First-principles data

- Pb₁₅Zr₁₆SnO₄₈ (space group Imm2): HSE (remark: with spin-orbit coupling) energy above competing phases 79 meV/atom
- Ru2O5 (space group C2/c): r²SCAN largest atomic moment 0.96 μB, magnetisation 0.00 T, size of the spin polarisation at Fermi level 0.00 %, lead of parallel spins over the best other order -105 meV per magnetic atom
- Bi₇Ta₃O₁₈ (space group C2/m), molybdenum-on-tantalum substitution: r²SCAN, against HSE06's band edges defect's donor level, below the conduction-band bottom 1.52 eV, defect's acceptor level, above the valence-band top 2.69 eV, defect's deepest level, from the nearer band edge 1.52 eV
- Ag₂MgGeO₄ (space group I4̄), neutral oxygen monovacancy: HSE change of the net moment by a vacancy 0.00 μB
- PSBr (space group P21/c): HSE calculated band gap 3.18 eV
- Co₂₁B₆Sb₂ (space group Fm3̄m): r²SCAN magnetic moment 0.86 μB/atom
- MgIn2SnAs4 (space group I-42m), Si on As's site: the study of a defect (r²SCAN+rVV10, along one configuration coordinate) width of the defect's emission band at half its height, at 300 K 0.14 eV
- Ba₈BiRh₇F₄₀ (space group P1̄): r²SCAN bulk modulus 39 GPa
- Ag₈Mg₃Ga₄WF₂₈ (space group P1): HSEsol calculated least direct gap 1.16 eV, density 5.65 g/cm³, energy above competing phases 132 meV/atom
- YCuSn₂ (space group P4/nmm): r²SCAN volume 22.4 Å³/atom
- YZrCo6 (space group R3m): r²SCAN formation energy -0.09 eV/atom
- Zr₂As₃Se (space group P4mm), (001) facet: GGA-PBEsol surface energy 0.68 J/m2